Simulation summary

1. Mg$_{2}$HgTe$_{3}$ in Cmc2$_{1}$: G0W0@r2SCAN (with r2SCAN's spin-orbit coupling added) calculated minimum direct band gap (G0W0+SOC) 2.32 eV, calculated difference between the direct and fundamental band gaps (G0W0+SOC) 0.00 eV
2. calcium carbodiimide (CaCN$_{2}$) in R-3m: r2SCAN+rVV10 calculated density 2.32 g/cc, E$_{coh}$ 5.94 eV atom⁻¹; vs experimental value: density 2.29 g/cm³ (given as specific gravity)